Computed values

Ge2Sn3 (C2/m), neutral Ge-on-Sn antisite (next to 3 Ge and 1 Sn), 30-atom cell / r2SCAN+D3(BJ) / density of states within about 0.4 eV of the Fermi energy: 0.059 states/eV per atom
rhombohedral scandium indium oxide (ScInO3) (R3c) / MACE-MPA-0+D3(BJ) (machine-learned potential) / C44: 74.11 GPa / νH: 0.311 / speed of sound (longitudinal, polycrystalline): 6.929 km s⁻¹ / isotropic aggregate VS: 3.628 km s⁻¹ / elastic-constant Debye temperature TD: 522.1 K
monoclinic TiGeSi (C2/c), (010)-oriented surface, 4.2 Å thick layer / DFT (PBEsol) / average distance from each atom to its closest neighbor: 2.527 angstrom / vertical distance between the film's topmost and bottommost nuclei: 3.318 angstrom / shortest interatomic distance: 2.474 angstrom
monoclinic ordered Ga0.5Al0.5As (Cm) / DFT-LDA (remark: doubtful: it includes the strain energy of another functional's geometry) / ΔEf: -0.40 eV atom⁻¹
WC-type NbN, (11-20)-oriented surface, 13.3 Å thick layer / DFT (r2SCAN) / density of states within about 0.2 eV of the Fermi energy: 0.365 states/eV per atom
BiTeI (P63mc), sheet, 4 layers / r2SCAN+D3(BJ) (remark: doubtful) / IP: 4.45 eV
rhombohedral ordered In0.5Al0.5Sb (R3m), (11-20)-oriented surface, 9.1 Å thick layer / HSE06@PBE / electron affinity (EA): 3.65 eV
monoclinic Be2Zn3SeSTe3 (Pm) / revPBE (remark: doubtful: it includes the strain energy of another functional's geometry) / formation energy referenced to the Cm phases of Be2Zn3Se2Te3 and Be2Zn3S2Te3: 0.859 meV per atom